Computed values

When a Be–Mn defect pair (Be(i)–Mn(Ga)) in gallium nitride (GaN) (charge +2, spin 2, about Cs symmetry, nucleus: Ga with 4 N at 1.94 to 1.95 Å, 3.18 Å from the atom with the most spin, mean of 2 alike) is calculated with r²SCAN on HSE06 geometries (remark: the isotropic part lacks core polarization; in a test radical the isotropic part was over 25% off the all-electron value), the isotropic hf interaction constant a of ⁶⁹Ga is 17.0 MHz and the dipolar hyperfine coupling T(⁶⁹Ga) (A∥ = A_iso + 2T) is 1.09 MHz.